Simulation summary

Crystal & System & Functional & Remark & ²H quadrupolar coupling constant (C_Q) [MHz] & Quadrupolar asymmetry parameter η_Q \\
\hline
InGaZnO4 (amorphous) & H atom (neighbours Ga at 1.60 Å (which has 3 O), Zn at 1.77 Å (3 O); nearest O at 2.64 and 2.73 Å) at interstitial H (charge -1; as H on metal; nearest metals Ga at 1.6 Å, Zn at 1.8 Å, Zn at 2.9 Å, Zn at 3.2 Å and Zn at 3.3 Å) & r²SCAN & such values missed their lab check, which had only other elements; a learned potential made the glass; the structure isn't a minimum in HSE06; usually not the lowest form at this charge & 0.077 & 0.28 \\